{"compound": "rutile TiO2", "system": "(001) film at 0% biaxial strain, space group P42/mnm, the ideal rutile cell's axes a ≤ b", "method": "PBEsol on r²SCAN+rVV10 geometries", "remark": "not checked against measurements", "mean Born effective charge of Ti along a [e]": 6.29, "mean Born effective charge of Ti along b [e]": 6.29, "mean Born effective charge of Ti along c [e]": 7.65, "mean Born effective charge of O along a [e]": -3.14, "mean Born effective charge of O along b [e]": -3.14, "mean Born effective charge of O along c [e]": -3.83}
{"compound": "rutile-phase TiO2 containing 2 Sc and 1 W in place of Ti atoms per 8 formula units", "system": "most stable arrangement identified, unstressed, Imm2 (No. 44), ideal rutile frame with a ≤ b", "method": "PBEsol on r²SCAN+rVV10 geometries", "remark": "not checked against measurements", "mean Born effective charge of Ti along a [e]": 5.76, "mean Born effective charge of Ti along b [e]": 5.76, "mean Born effective charge of Ti along c [e]": 7.13, "mean Born effective charge of Sc along a [e]": 4.12, "mean Born effective charge of Sc along b [e]": 4.12, "mean Born effective charge of Sc along c [e]": 5.13}
{"compound": "Sr3Ti2O7 in the Ruddlesden-Popper structure with 1 substitutional Pb on the Sr sublattice per 2-formula-unit cell", "system": "stress-free, space group P1, the ideal Ruddlesden-Popper cell's axes a ≤ b", "method": "PBEsol on r²SCAN+rVV10 geometries", "remark": "not checked against measurements", "mean Born effective charge of Ti along a [e]": 7.10, "mean Born effective charge of Ti along b [e]": 6.94, "mean Born effective charge of Ti along c [e]": 6.02, "mean Born effective charge of O along a [e]": -3.15, "mean Born effective charge of O along b [e]": -3.10, "mean Born effective charge of O along c [e]": -2.95}
{"compound": "anatase TiO2 with 1 B for Ti and 1 interstitial H in 8 formula units", "system": "lowest arrangement found, stress-free, space group P1, the ideal anatase cell's axes a ≤ b", "method": "PBEsol on r²SCAN+rVV10 geometries", "remark": "not checked against measurements", "mean Born effective charge of Ti along a [e]": 5.97, "mean Born effective charge of Ti along b [e]": 6.38, "mean Born effective charge of Ti along c [e]": 5.24, "mean Born effective charge of B along a [e]": 2.92, "mean Born effective charge of B along b [e]": 2.07, "mean Born effective charge of B along c [e]": 3.23}
{"compound": "perovskite SrTiO3 supercell of 8 formula units with 2 Ti replaced by Nb and 1 Sr removed", "system": "most favorable arrangement found, cell and ions relaxed, space group P2, referred to pseudo-cubic axes a ≤ b ≤ c", "method": "PBEsol on r²SCAN+rVV10 geometries", "remark": "not checked against measurements", "mean Born effective charge of Ti along a [e]": 7.21, "mean Born effective charge of Ti along b [e]": 7.21, "mean Born effective charge of Ti along c [e]": 6.62, "mean Born effective charge of O along a [e]": -3.19, "mean Born effective charge of O along b [e]": -3.21, "mean Born effective charge of O along c [e]": -3.08}
{"compound": "anatase TiO2 supercell of 8 formula units with 1 O replaced by N and 1 H added interstitially", "system": "lowest-energy configuration found, zero stress, space group Cm, ideal anatase axes with a ≤ b", "method": "PBEsol on r²SCAN+rVV10 geometries", "remark": "not checked against measurements", "mean Born effective charge of Ti along a [e]": 6.51, "mean Born effective charge of Ti along b [e]": 6.45, "mean Born effective charge of Ti along c [e]": 5.61, "mean Born effective charge of O along a [e]": -3.42, "mean Born effective charge of O along b [e]": -3.13, "mean Born effective charge of O along c [e]": -2.84}
{"compound": "hafnium-alloyed rutile TiO2 containing 1 Hf in place of Ti per 8 formula units", "system": "commensurately strained (101) thin film on MoO2, film space group P1, in the ideal rutile frame", "method": "PBEsol on r²SCAN+rVV10 geometries", "remark": "not checked against measurements; for one orientation of the dopants", "mean Born effective charge of Ti along a [e]": 5.30, "mean Born effective charge of Ti along b [e]": 5.57, "mean Born effective charge of Ti along c [e]": 7.27, "mean Born effective charge of Hf along a [e]": 5.35, "mean Born effective charge of Hf along b [e]": 5.99, "mean Born effective charge of Hf along c [e]": 7.12}
{"compound": "anatase TiO2 with 1 Sc for Ti and 1 V for Ti in 8 formula units", "system": "lowest arrangement found, stress-free, space group P-42m, the ideal anatase cell's axes a ≤ b", "method": "PBEsol on r²SCAN+rVV10 geometries", "remark": "not checked against measurements", "mean Born effective charge of Ti along a [e]": 6.62, "mean Born effective charge of Ti along b [e]": 6.62, "mean Born effective charge of Ti along c [e]": 5.81, "mean Born effective charge of Sc along a [e]": 5.17, "mean Born effective charge of Sc along b [e]": 5.17, "mean Born effective charge of Sc along c [e]": 4.17}
{"compound": "perovskite-phase SrTiO3 with Zn occupying 1 of the Sr sites in 4 formula units", "system": "stress-free, space group Pm, pseudocubic axes a ≤ b ≤ c", "method": "PBEsol on r²SCAN+rVV10 geometries", "remark": "not checked against measurements", "mean Born effective charge of Ti along a [e]": 6.85, "mean Born effective charge of Ti along b [e]": 6.40, "mean Born effective charge of Ti along c [e]": 5.29, "mean Born effective charge of O along a [e]": -3.10, "mean Born effective charge of O along b [e]": -2.96, "mean Born effective charge of O along c [e]": -2.63}
{"compound": "anatase TiO2 with 2 Al for Ti and 2 Ta for Ti in 8 formula units", "system": "lowest arrangement found, stress-free, space group C222, the ideal anatase cell's axes a ≤ b", "method": "PBEsol on r²SCAN+rVV10 geometries", "remark": "not checked against measurements", "mean Born effective charge of Ti along a [e]": 6.47, "mean Born effective charge of Ti along b [e]": 6.47, "mean Born effective charge of Ti along c [e]": 5.14, "mean Born effective charge of Ta along a [e]": 5.81, "mean Born effective charge of Ta along b [e]": 5.81, "mean Born effective charge of Ta along c [e]": 6.56}
{"compound": "anatase-phase TiO2 with 1 Ti replaced by Ga and 1 O replaced by Cl in a cell of 16 formula units", "system": "most favorable arrangement found, P1 symmetry, no external stress, a ≤ b in the ideal anatase frame", "method": "PBEsol on r²SCAN+rVV10 geometries", "remark": "not checked against measurements", "mean Born effective charge of Ti along a [e]": 6.39, "mean Born effective charge of Ti along b [e]": 6.25, "mean Born effective charge of Ti along c [e]": 5.58, "mean Born effective charge of Ga along a [e]": 4.14, "mean Born effective charge of Ga along b [e]": 3.58, "mean Born effective charge of Ga along c [e]": 3.24}
{"compound": "TiO2 (anatase, 16 f.u.) with Ti partially replaced by 1 Al and 1 Ta", "system": "lowest-energy configuration found, zero stress, space group Pmm2, ideal anatase axes a ≤ b", "method": "PBEsol on r²SCAN+rVV10 geometries", "remark": "not checked against measurements", "mean Born effective charge of Ti along a [e]": 6.49, "mean Born effective charge of Ti along b [e]": 6.40, "mean Born effective charge of Ti along c [e]": 5.55, "mean Born effective charge of Al along a [e]": 3.64, "mean Born effective charge of Al along b [e]": 3.70, "mean Born effective charge of Al along c [e]": 3.67}
{"compound": "rutile TiO2", "system": "(001) film clamped to the lattice of MoO2, space group I-4, the ideal rutile cell's axes a ≤ b", "method": "PBEsol on r²SCAN+rVV10 geometries", "remark": "not checked against measurements", "mean Born effective charge of Ti along a [e]": 4.95, "mean Born effective charge of Ti along b [e]": 4.95, "mean Born effective charge of Ti along c [e]": 7.26, "mean Born effective charge of O along a [e]": -2.47, "mean Born effective charge of O along b [e]": -2.47, "mean Born effective charge of O along c [e]": -3.63}
{"compound": "a (110) superlattice of rutile TiO2 and GeO2", "system": "2 and 1 cation planes in turn, stress-free, space group Cmmm, the ideal rutile cell's axes a ≤ b", "method": "PBEsol on r²SCAN+rVV10 geometries", "remark": "not checked against measurements", "mean Born effective charge of Ti along a [e]": 5.70, "mean Born effective charge of Ti along b [e]": 5.70, "mean Born effective charge of Ti along c [e]": 7.66, "mean Born effective charge of Ge along a [e]": 4.88, "mean Born effective charge of Ge along b [e]": 4.88, "mean Born effective charge of Ge along c [e]": 4.47}
{"compound": "Gd-substituted rutile TiO2 with interstitial hydrogen (8-f.u. supercell, 1 Gd_Ti, 1 H_i)", "system": "lowest-energy configuration found, relaxed to zero stress, space group P1, parent rutile axes with a ≤ b", "method": "PBEsol on r²SCAN+rVV10 geometries", "remark": "not checked against measurements", "mean Born effective charge of Ti along a [e]": 5.56, "mean Born effective charge of Ti along b [e]": 5.63, "mean Born effective charge of Ti along c [e]": 6.63, "mean Born effective charge of Gd along a [e]": 4.30, "mean Born effective charge of Gd along b [e]": 4.29, "mean Born effective charge of Gd along c [e]": 5.03}
{"compound": "TiO2 with a rutile-type crystal structure", "system": "(101) film strained 50% of the way to the lattice of RuO2, space group P21/c, the ideal rutile cell's axes", "method": "PBEsol on r²SCAN+rVV10 geometries", "remark": "not checked against measurements", "mean Born effective charge of Ti along a [e]": 6.41, "mean Born effective charge of Ti along b [e]": 6.26, "mean Born effective charge of Ti along c [e]": 7.62, "mean Born effective charge of O along a [e]": -3.21, "mean Born effective charge of O along b [e]": -3.13, "mean Born effective charge of O along c [e]": -3.81}
{"compound": "perovskite superlattice with SrTiO3 and BaTiO3 layered parallel to the (001) plane", "system": "2 and 2 cation planes in turn, stress-free, space group Cm, pseudocubic axes a ≤ b", "method": "PBEsol on r²SCAN+rVV10 geometries", "remark": "not checked against measurements", "mean Born effective charge of Ti along a [e]": 6.70, "mean Born effective charge of Ti along b [e]": 6.70, "mean Born effective charge of Ti along c [e]": 6.50, "mean Born effective charge of O along a [e]": -3.12, "mean Born effective charge of O along b [e]": -3.12, "mean Born effective charge of O along c [e]": -3.06}
{"compound": "hafnium-alloyed rutile TiO2 containing 1 Hf in place of Ti per 8 formula units", "system": "(110) thin film, +2% in-plane biaxial strain, C2/m structure, parent rutile axes a ≤ b", "method": "PBEsol on r²SCAN+rVV10 geometries", "remark": "not checked against measurements; for one orientation of the dopants; its symmetry isn't settled", "mean Born effective charge of Ti along a [e]": 5.70, "mean Born effective charge of Ti along b [e]": 5.70, "mean Born effective charge of Ti along c [e]": 7.12, "mean Born effective charge of Hf along a [e]": 5.84, "mean Born effective charge of Hf along b [e]": 5.84, "mean Born effective charge of Hf along c [e]": 7.04}
{"compound": "perovskite-phase CaTiO3 with Hf occupying 3 of the Ti sites in 8 formula units", "system": "single quasirandom supercell with P1 symmetry at zero stress, pseudocubic axes a, b, c from shortest to longest", "method": "PBEsol on r²SCAN+rVV10 geometries", "remark": "not checked against measurements", "mean Born effective charge of Ti along a [e]": 6.36, "mean Born effective charge of Ti along b [e]": 6.04, "mean Born effective charge of Ti along c [e]": 6.32, "mean Born effective charge of O along a [e]": -2.85, "mean Born effective charge of O along b [e]": -2.87, "mean Born effective charge of O along c [e]": -2.87}
{"compound": "perovskite-phase SrTiO3 with Ca occupying 4 of the Sr sites in 8 formula units", "system": "one quasi-random cell, (001) film clamped to the lattice of SrRuO3, space group Pm, pseudocubic axes a ≤ b", "method": "PBEsol on r²SCAN+rVV10 geometries", "remark": "not checked against measurements; for one orientation of the dopants", "mean Born effective charge of Ti along a [e]": 5.78, "mean Born effective charge of Ti along b [e]": 6.42, "mean Born effective charge of Ti along c [e]": 6.83, "mean Born effective charge of O along a [e]": -2.78, "mean Born effective charge of O along b [e]": -2.99, "mean Born effective charge of O along c [e]": -3.12}
{"compound": "(Ba, F) co-doped rutile TiO2 with 1 Ba replacing Ti and 2 F replacing O in 8 formula units", "system": "most stable arrangement identified, unstressed, Imm2 (No. 44), ideal rutile frame with a ≤ b", "method": "PBEsol on r²SCAN+rVV10 geometries", "remark": "not checked against measurements; the rutile cell is partly reconstructed", "mean Born effective charge of Ti along a [e]": 5.31, "mean Born effective charge of Ti along b [e]": 5.31, "mean Born effective charge of Ti along c [e]": 5.86, "mean Born effective charge of Ba along a [e]": 2.83, "mean Born effective charge of Ba along b [e]": 2.83, "mean Born effective charge of Ba along c [e]": 2.83}
{"compound": "superlattice built from repeated rutile TiO2/HfO2 (110) bilayers", "system": "alternating 2 and 1 cation layers, zero stress, space group P-1, ideal rutile axes with a ≤ b", "method": "PBEsol on r²SCAN+rVV10 geometries", "remark": "not checked against measurements; the rutile cell can't hold a distortion that may lower it", "mean Born effective charge of Ti along a [e]": 5.31, "mean Born effective charge of Ti along b [e]": 5.19, "mean Born effective charge of Ti along c [e]": 7.03, "mean Born effective charge of Hf along a [e]": 5.96, "mean Born effective charge of Hf along b [e]": 6.07, "mean Born effective charge of Hf along c [e]": 6.17}
{"compound": "anatase TiO2 with 1 Er for Ti and 1 Ta for Ti in 8 formula units", "system": "lowest arrangement found, stress-free, space group P1, the ideal anatase cell's axes a ≤ b", "method": "PBEsol on r²SCAN+rVV10 geometries", "remark": "not checked against measurements", "mean Born effective charge of Ti along a [e]": 6.30, "mean Born effective charge of Ti along b [e]": 6.23, "mean Born effective charge of Ti along c [e]": 5.27, "mean Born effective charge of Er along a [e]": 3.89, "mean Born effective charge of Er along b [e]": 4.13, "mean Born effective charge of Er along c [e]": 4.24}
{"compound": "perovskite SrTiO3 supercell of 4 formula units with 2 Ti replaced by Al and 1 O removed", "system": "most stable configuration found, fully relaxed, P4/mmm symmetry, pseudocubic a ≤ b ≤ c", "method": "PBEsol on r²SCAN+rVV10 geometries", "remark": "not checked against measurements", "mean Born effective charge of Ti along a [e]": 5.45, "mean Born effective charge of Ti along b [e]": 5.45, "mean Born effective charge of Ti along c [e]": 7.09, "mean Born effective charge of O along a [e]": -2.61, "mean Born effective charge of O along b [e]": -2.61, "mean Born effective charge of O along c [e]": -2.67}